Simulation summary

Task: estimate the DD-PBE0 on HSE06 geometries result for F on O's site next to Zr on Hf's site in HfO2 (space group Pca21) (charge 0, spin 1/2, on the O site with 3 Hf at a mean 2.10 Å, about C1 symmetry, nucleus: Zr with 6 O at 2.10 to 2.38 Å and 1 F at 2.21 Å, part of the defect and with the most spin) (remark: hardly checked against measurements for such a metal; the electron may be partly the host's own; the orbital term is left out, and may be large; the isotropic part lacks core polarization).
Answer: Zr-91 spin-dipolar hyperfine constant A_dip (A∥ = A_iso + 2A_dip) -14.5 MHz

Task: estimate the DD-PBE0 on HSE06 geometries result for the F_O–Nb_Zr center in monoclinic ZrO2 (charge 0, spin 1, on the O site with 3 Zr at a mean 2.09 Å, about C1 symmetry, nucleus: Zr with 7 O at 2.06 to 2.27 Å, 3.38 Å from the atom with the most spin) (remark: hardly checked against measurements for such a metal; the isotropic part lacks core polarization).
Answer: Zr-91 spin-dipolar hyperfine constant A_dip (A∥ = A_iso + 2A_dip) 0.24 MHz

Task: estimate the HSE06 result for the La_Zr–Ti_Hf center in ordered Hf0.5Zr0.5O2 (space group Pc, no. 7) (polar orthorhombic phase, Hf and Zr in alternate (001) planes, charge -2, spin 1/2, about C1 symmetry, nucleus: Zr with 7 O at 2.05 to 2.26 Å, 3.47 Å from the atom with the most spin) (remark: hardly checked against measurements for such a metal; the isotropic part lacks core polarization).
Answer: Zr-91 spin-dipolar hyperfine constant A_dip (A∥ = A_iso + 2A_dip) -0.24 MHz

Q: What does DD-PBE0 on HSE06 geometries give for the F_O–V_O center in ZrSiO4 (space group I4_1/amd, no. 141) (charge 0, spin 1/2, about Cs symmetry, nucleus: Zr with 7 O at 2.08 to 2.29 Å and 1 F at 2.09 Å, 4.37 Å from the atom with the most spin) (remark: hardly checked against measurements for such a metal; this charge is never the stable one; the orbital term is left out, and may be large; the isotropic part lacks core polarization)?
A: The Zr-91 spin-dipolar hyperfine constant A_dip (A∥ = A_iso + 2A_dip) is -1.16 MHz.

Task: estimate the HSE06 result for Ga on Si's site next to Zr on Si's site in α-quartz SiO2 (space group P3221) (charge 0, spin 1/2, about C1 symmetry, nucleus: Zr with 4 O at 1.90 to 2.05 Å, part of the defect, 2.05 Å from the atom with the most spin) (remark: HSE06, which gave the structure, may spread the hole too far; the isotropic part lacks core polarization).
Answer: Zr-91 spin-dipolar hyperfine constant A_dip (A∥ = A_iso + 2A_dip) -5.77 MHz

Task: estimate the PBEsol on HSE06 geometries result for the Zr_Y–H_i center in bixbyite Y2O3 (charge -1, spin 1/2, on the Y site with 6 O at a mean 2.28 Å, about C1 symmetry, nucleus: Zr with 6 O at 2.15 to 2.26 Å, part of the defect and with the most spin) (remark: hardly checked against measurements for such a metal; the orbital term is left out, and may be large; the isotropic part lacks core polarization).
Answer: Zr-91 spin-dipolar hyperfine constant A_dip (A∥ = A_iso + 2A_dip) -10.1 MHz